Calculated properties

We ran DFT-r2SCAN on rhombohedral Fe7Mn6 [R-3m, #166] and found that its maximum local magnetic moment is 3.82 μB, its net magnetization is 0.00 T and its absolute DOS spin polarization at E_F is 0.00 %. When wurtzite lithium chloride(10-10) is calculated with r2SCAN+rVV10, the surface energy is 0.32 J/m². When Ba3SbBO3 [P63/mmc] is calculated with G0W0 from r2SCAN, before the exciton, the calculated QP gap E_g (G₀W₀, no e–h interaction) is 2.98 eV. When Sc4N2S3 [C2/m] is calculated with DFT-r2SCAN, the V/N is 17.4 A^3/atom. When trigonal Bi2Pb5Te8 [P-3m1, #164] is calculated with DFT-HSE06, the formation energy is -0.39 eV per atom. When tetragonal Cu2MgSiTe4 [I-4, #82] is calculated with DD-r2SCANH with spin-orbit coupling, the calculated band-gap energy is 1.19 eV. When monoclinic HfOZr [P2_1/c, #14] is calculated with RPBE (remark: −1.68 eV on another face), the ΔE_OH* (RPBE) is -2.216 eV. We ran r2SCANh on tetragonal O32TaTi15 [P-4m2, #115] and found that its formation energy is -3.35 eV per atom. We ran the study of adsorption in HSE06 (starting from r2SCAN+rVV10's structures) on monoclinic C3CsMnN3S3(010) [P2_1/c, #14] and found that its ΔE_ads(CO) at the HSE06 level is -0.05 eV. We ran a hydrogen-like model (on r2SCAN+rVV10's band mass) on interstitial Al in β-SnS [Cmcm] (remark: a hydrogen-like estimate) and found that its defect donor level below the conduction band edge is 0.00 eV. We ran the study of a defect (r2SCAN+rVV10, against HSE06's band edges) on the Hg_{Al} defect in CuAu-I In0.5Al0.5As and found that its formation energy of the defect with the Fermi level at mid-gap, under growth conditions that favour it is 0.48 eV. When tetragonal Al6MoO16Sr4 [I-4m2, #119] is calculated with DFT-r2SCAN, the bulk modulus K is 94 GPa. When BaGa4 [I4/mmm] is calculated with r2SCAN+rVV10, the volumetric mass density is 6.29 g/cm³, the E_coh is 3.40 eV per atom and the DOS at E_F is 0.258 per eV per atom. We ran DFT-HSE06 on Bi3PdGe6O18 [P1] and found that its calculated minimum vertical gap between the valence and conduction bands is 2.27 eV. When NiGa2 [I4/mmm] is calculated with DFT-r2SCAN, the net magnetization is 0.00 Bohr magnetons per atom. We ran DFT-r2SCAN on hexagonal CsGePt [P6_3/mmc, #194] and found that its V/N is 30.6 A^3/atom. We ran DFT-r2SCAN on rhombohedral Al5La2Zn12(10-11) [R-3m, #166] and found that its surface energy is 0.95 J/m². When hexagonal Bi2Nb3S6 [P6_3/mcm, #193] is calculated with r2SCAN+rVV10, the net magnetization is 0.00 Bohr magnetons per atom. We ran DFT-r2SCAN on hexagonal FLaO3Si(10-10) [P-62c, #190] and found that its ionization energy is 6.21 eV. When tetragonal AgAlO4Zn2(213) [I-42m, #121] is calculated with DFT-r2SCAN (remark: may be polar), the surface energy is 1.23 J/m². When Y3Ir2In3 [P-62m] is calculated with DFT-r2SCAN, the G is 39 GPa and the tensile modulus is 102 GPa. When tetragonal Co4Mn3Si(100) [I4/mmm, #139] is calculated with RPBE, the O adsorption energy (RPBE) is -0.937 eV. When tetragonal ordered Hg0.4Cd0.4Zn0.2Se [I-4m2, #119] is calculated with the study of doping limits (r2SCAN+rVV10, against HSE06's band edges), the n-type doping limit below the CBM is -0.48 eV, the p-type Fermi level limit above E_v is -0.05 eV and the minimum of the electron and hole doping limits is -0.48 eV. We ran r2SCAN+rVV10, against HSE06's band edges on the Va_{Te} defect in rhombohedral CdInSbTe [R3m, #160] and found that its defect donor level below the conduction band edge is 0.57 eV and its distance of the deepest charge transition level from the closer band edge is 0.24 eV.